Simulation summary

Calculations on the reaction BC* → B* + C* on Al-terminated Al3Ta(110) with harmonic transition-state theory on optB88-vdW//rev-vdW-DF2 (remark: the same calculation in rev-vdW-DF2 missed its lab check on barriers) yield a log10 of the forward rate coefficient in s⁻¹ at 200 °C of -9.5, a log10 of the forward rate coefficient in s⁻¹ at 300 °C of -5.6, a log10 of the forward rate coefficient in s⁻¹ at 400 °C of -2.9 and a log10 of the reverse rate coefficient in s⁻¹ per surface site at 300 °C, for unit coverages of the reacting species of 8.8.

Calculations on the gas-phase dissociative ionization e⁻ + GaMe2(NEtMe) → GaMe(NEtMe) + CH3⁺ + 2 e⁻ with ωB97M-V//ωB97X-D3(BJ) (remark: not checked against measurements) yield a thermochemical threshold Eth(0 K) of 13.04 eV.

Calculations on the gas-phase ion-pair formation e⁻ + Pd(allyl)H → PdH⁻ + allyl⁺ + e⁻ with ωB97M-V//ωB97X-D3(BJ) (remark: not checked against measurements) yield a thermochemical threshold Eth(0 K) of 9.00 eV.

Calculations on the gas-phase ion-pair formation e⁻ + Rh(Me-amd)(cod) → Rh(cod)⁺ + Me-amd⁻ + e⁻ (Me-amd: N,N'-dimethylacetamidinato, cod: 1,5-cyclooctadiene) with ωB97M-V//ωB97X-D3(BJ) (remark: not checked against measurements) yield a thermochemical threshold Eth(0 K) of 8.08 eV.

With r2SCAN+rVV10, we obtain for AlN(0001) with 75% of the surface Al atoms terminated by NH2 and 25% by NH3, after replacement of 9.0 NH2/nm² with Br (1.00 nm² cell) (remark: a rebuilt layer, which a real surface needn't reach; the polar slab has an unscreened field) a ΔV_vac relative to the unmodified surface, referenced to the bulk-like potential in the slab interior of 2.53 eV.

With r2SCAN with a full core hole, we obtain for an O atom (neighbours Ga at 1.84 Å (which has 4 O), Zn at 2.09 Å (4 O), In at 2.23 Å (6 O), In at 2.30 Å (6 O)) in amorphous In-Ga-Zn-O (In:Ga:Zn = 2:1:2) (defect-free, quenched sample 4, 1 eV broadening, energy scale calibrated to ZnO's measured peak) (remark: not checked against measurements; a learned potential made the glass) an O K-edge absorption cross section at the 1st of 4 peaks of 1.06 Mb, an oxygen K-edge photoabsorption cross section at peak 2 of 4 of 0.80 Mb, an O K-edge XANES peak cross-section (peak 3 of 4) of 0.60 Mb and a cross section at the 4th of 4 maxima in the O K-edge XANES of 0.44 Mb.

Calculations on gas-phase TiF2Cl2 fragmenting into TiFCl2 and atomic fluorine with r2SCAN-D4//ωB97X-D3(BJ) (remark: not checked against measurements) yield a ΔE_diss(0 K) of 5.83 eV.

Calculations on the F-doped Σ11(332)[1-10] symmetric tilt grain boundary in bcc Mo (interstitial, 4.3 solute atoms per nm²) with LAK + Landauer transport (remark: the same calculation in r2SCAN missed its lab check on pure metals' clean boundaries; may not be converged) yield an impurity-induced excess boundary resistance (resistance × area) of 0.159 fΩ m², an area-specific resistance of 1.12 fΩ m², a 1 − T̄ (T̄ = mean electron transmission probability) of 56.3 % and a Landauer conductance divided by cross-sectional area of 0.5048 ×10¹⁵ S/m².

Calculations on the AlHCl2/Rh(111) adsorption system with rev-vdW-DF2 yield a ZPE change on adsorption of 0.01 eV, a net charge of the adsorbed species by Bader analysis of 0.52 e, a Δφ on adsorption at 1.01 nm² per adsorbate of 0.36 eV and a harmonic ν_max of the adsorbate of 1830 cm-1.

With hybrid DFT (HSE06), we obtain for a complex of titanium substituting for silicon and the silicon vacancy in 4H-SiC (4H polytype, charge -2, spin 1, on the hexagonal site of Si and the quasi-cubic site of Si, about Cs symmetry, nucleus: Si with 4 C at 1.83 to 1.91 Å, 1.83 Å from the atom with the most spin, mean of 2 alike, the 3rd highest in isotropic coupling's size of 3 such) a local spin population from Voronoi analysis of 0.010 electrons, a Ns↑ − Ns↓ in the atom's PAW sphere of -0.003 electrons, an integrated p spin density inside the atomic PAW sphere of -0.005 electrons and a d-projected spin magnetization within the atom's PAW sphere of 0.009 electrons.

With DFT (PBEsol), we obtain for Y-doped wurtzite Al0.75Sc0.25N with Y on 16.7% of cation sites ((0001) film at -3% biaxial strain, one quasi-random Al28Sc12Y8N48 cell) (remark: not checked against measurements) a static dielectric constant perpendicular to c at fixed strain of 10.76 and a c-axis static dielectric constant, strain-clamped of 13.45.

Calculations on the reaction Ru(tmm)(CO)3 → Ru(tmm)(CO)2* + CO* (Ru(tmm)(CO)3 = tricarbonyl(trimethylenemethane)ruthenium) at a full inhibitor layer of trimethoxy(propyl)silane (bound by Si(nPr)(OMe)3 → SiC5H13O2* + CH2O* + ½ H2; 2.0 per nm²) on clean W(110) (1.48 nm² cell, gas at 10 Pa) with transition-state theory on rev-vdW-DF2//r2SCAN+rVV10 (remark: not checked against measurements; a spectator ligand has slipped on or left its metal; from a constrained structure, not a true saddle; other bonds change too; the inhibitors move aside, over an unknown barrier; the product can fall back, so it assumes a further step that takes 1 s; the top may be a constrained point on the way into the layer; with estimated vibrations) yield a common logarithm of the net per-site reaction rate in s⁻¹ at 150 °C, competition from other reactions ignored of -19.1, a common logarithm of the net per-site reaction rate in s⁻¹ at 250 °C, competition from other reactions ignored of -16.8 and a common logarithm of the net per-site reaction rate in s⁻¹ at 350 °C, competition from other reactions ignored of -16.7.

With r2SCAN on r2SCAN+rVV10 geometries, we obtain for intact adsorbed MoOCl4 on bare NiAl(110) (coverage 1.08 per nm²) (remark: may be in another magnetic state; at best metastable, as a reacted form is lower) an electron work function (EWF) with adsorbate of 5.64 eV.

With DFT (LDA), we obtain for monoclinic P21/c HfO2 with 12.5% cation-site Cr doping and 3.12% of O sites vacant for charge compensation (stress-free, one quasi-random Hf28Cr4O62 cell) (remark: not checked against measurements; the gap is narrow, which makes responses unsure) an ε∞ (mean) of 5.41.

Calculations on the C–S pair (neutral atoms, isolated) (lowest electronic state found, classical scattering by the repulsive part of the potential, by centre-of-mass energy) with scalar-relativistic CCSD(T) (remark: not checked against measurements) yield an elastic momentum-transfer cross section Qm at 100 eV of 1.97 Å², an elastic momentum-transfer cross section Qm at 300 eV of 1.01 Å² and an elastic momentum-transfer cross section Qm at 1000 eV of 0.407 Å².

With DFT (r2SCAN), we obtain for the 24 Zn atoms in amorphous In-Ga-Zn-O (In:Ga:Zn = 1:3:2) (defect-free, quenched sample 5) (remark: such values missed their lab check; a learned potential made the glass) a ⁶⁷Zn C_Q magnitude averaged over all sites of 21.6 MHz, a mean abs(C_Q) of ⁶⁷Zn (21 sites, Zn–O CN = 4) of 22.0 MHz and a mean abs(C_Q) of ⁶⁷Zn (3 sites, Zn–O CN = 5) of 19.1 MHz.